crystal & space group & method & mean nearest-neighbour (NN) distance of selenium for a coordination number of 3 [Å] & mean nearest-neighbour (NN) distance of tellurium for a coordination number of 3 [Å] \\
\hline
Sn$_4$S$_6$TeSe & Pm, no. 6 & PBE+D3(BJ) & 2.718 & 2.879 \\
Sn4S5TeSe2 & Cm & DFT (PBEsol) & 2.709 & 2.886 \\